DFT results

Formula & Case & Theory & Remark & E$_{surf}$ [J m-2] \\
\hline
B1 InN & (110) slab, film thickness 11.7 Å & revPBE & doubtful: it includes the strain energy of another functional's geometry & 1.27 \\